DFT results

LDA run on InAlGa2O6 (#146) (remark: doubtful: it includes the strain energy of another functional's geometry) finished: energy of formation = -2.33 eV/atom